Computed values

Within DFT-r2SCAN, a neutral Pd vacancy (V_Pd) in Pt4Pd4Bi intermetallic (space group I4/mmm, no. 139) (27-atom simulation cell) is found to have an electronic density of states near the Fermi level (within about 0.4 eV) of 0.924 states/eV per atom.
A C substitutional on N (C_N) (site 5 of 8) in hafnium tungsten molybdenum nitride HfW3Mo4N8 (space group Pm, no. 6) (12.5% C-doped) was studied in optB88-vdW, where its electronic density of states near the Fermi level (within about 0.4 eV) equals 0.378 states/eV per atom.
A Sn substitutional on In (Sn_In) in ZrNi4In intermetallic (space group F-43m, no. 216) (25% Sn-doped) was studied in DFT-HSE06, where its electronic density of states near the Fermi level (within about 0.4 eV) equals 0.592 states/eV per atom.
IrRh intermetallic (space group R-3m, no. 166) was studied in r2SCAN+D3(BJ)-ATM, where its electronic density of states near the Fermi level (within about 0.4 eV) equals 1.098 states/eV per atom.
Within DFT-PBEsol, Zn substituting for Al (site 2 of 4) in TiWPt2Al4 (space group Pmm2) (1 in 16) is found to have an electronic density of states near the Fermi level (within about 0.4 eV) of 0.556 states/eV per atom.
Bi2Ga3SbSe6Te3 (space group P31m, no. 157) was studied in HSE06+D3(BJ), where its electronic density of states near the Fermi level (within about 0.4 eV) equals 0.045 states/eV per atom.
Within HSEsol, a neutral Nb vacancy (V_Nb) (next to 4 Ge, 2 Nb, 4 Si and 2 Ti) in Nb4Ti4Si5Ge3 (space group Pm, no. 6) (32-atom simulation cell) is found to have an electronic density of states near the Fermi level (within about 0.4 eV) of 0.449 states/eV per atom.
Within DFT-PBEsol, MgPd2Zn intermetallic (space group Immm, no. 71) is found to have an electronic density of states near the Fermi level (within about 0.4 eV) of 0.234 states/eV per atom, a VRH shear modulus G of 55.56 GPa, an E_VRH of 146.5 GPa, a Poisson's ratio (Voigt–Reuss–Hill average) of 0.318, a longitudinal acoustic velocity (polycrystalline average) of 4.901 km/s and a speed of sound (shear waves, polycrystal) of 2.530 km/s.
A Ta substitutional on Nb (Ta_Nb) in hafnium niobium molybdenum nitride HfNbMo2N4 (space group P3m1, no. 156) (substituted fraction x = 1/4) was studied in SOGGA, where its electronic density of states near the Fermi level (within about 0.4 eV) equals 0.493 states/eV per atom.
Within GFN1-xTB (tight binding), Nb3S2 (space group I4/mmm) (remark: doubtful: it relaxed to a cell whose proportions differ from the given one's by over 8%) is found to have an electronic density of states near the Fermi level (within about 0.4 eV) of 1.853 states/eV per atom.
A neutral C interstitial in Si3CGe2 (space group Imm2) (30-atom cell) was studied in GFN1-xTB (tight binding), where its electronic density of states near the Fermi level (within about 0.4 eV) equals 0.147 states/eV per atom.
Within DFT (LDA), a Fe substitutional on Co (Fe_Co) in YCoAl5 intermetallic (space group P4/mmm, no. 123) (16.7% Fe-doped) is found to have an electronic density of states near the Fermi level (within about 0.4 eV) of 0.322 states/eV per atom.
La4Zn8InGa3 intermetallic (space group Fmm2, no. 42) was studied in DFT-PBEsol, where its electronic density of states near the Fermi level (within about 0.4 eV) equals 0.452 states/eV per atom and its LaZn2In–LaZn2Ga mixing energy (Pmma endmembers as reference) equals 8.202 meV atom⁻¹.
Within optPBE-vdW, the platinum germanide Pt3Ge2 (space group Cmcm, no. 63) is found to have an electronic density of states near the Fermi level (within about 0.4 eV) of 0.399 states/eV per atom.
Within DFT-r2SCAN, a neutral Al vacancy in RuCo2NiAl4 (space group P4/mmm) (32-atom cell) (remark: doubtful: the average over energy may be far from the value at the Fermi level itself, and can even change the other way) is found to have an electronic density of states near the Fermi level (within about 0.4 eV) of 0.482 states/eV per atom.
Within DFT-r2SCAN, a neutral Cr antisite on the Mn site (Cr_Mn) in chromium manganese silicide CrMn2Si (space group P4/mmm, no. 123) (32-atom simulation cell) (remark: doubtful: a missing or small moment may come from starting with too little spin, or none) is found to have an electronic density of states near the Fermi level (within about 0.4 eV) of 0.625 states/eV per atom.